According to RPBE on r2SCAN geometries, Ta-site Bi in amorphous Cu50Ta50 (mean of the per-site values) (remark: the same calculation in r2SCAN missed its lab check; a learned potential made the glass; some hops end in hardly any well; only 2 sites gave a value; sites were chosen for an easy hop of the host's atom) has a vacancy-hop activation energy relative to Ta self-diffusion (migration barrier difference minus binding energy) of -0.86 eV. According to PBEsol on r2SCAN geometries, Ta-site Cu in amorphous TaB2 (mean of the per-site values) (remark: not checked against measurements; a learned potential made the glass; some hops end in hardly any well; some hops differ from the host atom's; only 2 sites gave a value; sites were chosen for an easy hop of the host's atom) has a vacancy-hop activation energy relative to Ta self-diffusion (migration barrier difference minus binding energy) of -1.99 eV.